{"compound": "amorphous InGaZnO4 quenched at 3 K/ps", "system": "Ga atom (bonded to 5 O at 1.86 to 2.07 Å), defect-free, quenched sample 4", "method": "HSE06 on r2SCAN geometries", "remark": "such values missed their lab check; a learned potential made the glass", "⁷¹Ga quadrupolar coupling constant C_Q [MHz]": -18.9}